1. Mg8N4HF3 (R-3m, no. 166): DFT-PBEsol (remark: doubtful: the cell and its end members may not have kept one structure) energy of mixing ΔE_mix (reference states: Mg2NF and Mg2NH, both in space group Fd-3m) 2.671 meV/atom